Ge2SeBr2 (Cm) was studied in r2SCAN+rVV10, where its ρ_calc equals 4.77 g cm⁻³, its energy above the convex hull of competing phases equals 50 meV/atom and its atomization energy per atom equals 3.14 eV atom⁻¹.
Within r2SCAN+rVV10, tetragonal Ca₂PdH₅ (I4mm) is found to have a ρ_calc of 3.63 g cm⁻³, an energy above the convex hull of competing phases of 55 meV/atom, an atomization energy per atom of 3.14 eV atom⁻¹ and a density of states at the Fermi energy of 0.09 per eV per atom.